DFT results

InGa3N2As2 in P3m1 / DFT (PBEsol) / volume: 17.6 Å³ per atom
Rb2MgCl2Br2 in I4/mmm / SevenNet-0+D3(BJ) (machine-learned potential) / volume: 30.5 Å³ per atom
SrCo2Ga5 in Immm / r2SCAN+rVV10 / volume: 17.0 Å³ per atom
Fe12Si3Ge in Pm-3m / DFT (PBEsol) / volume: 10.7 Å³ per atom